At the DD-PBE0 on HSE06 geometries level, a Tc interstitial defect in diamond cubic Si [Fd-3m] (charge 0, spin 1/2, about D2d symmetry, nucleus: Tc with 10 Si at 2.43 to 2.74 Å, part of the defect and with the most spin) (remark: transition-metal guests' couplings missed their lab check; sensitive to the k-mesh; the orbital term is left out, and may be large) shows an isotropic ⁹⁹Tc hyperfine coupling a of -129 MHz and an axial ⁹⁹Tc hyperfine coupling b (A∥ = a + 2b) of -50.1 MHz.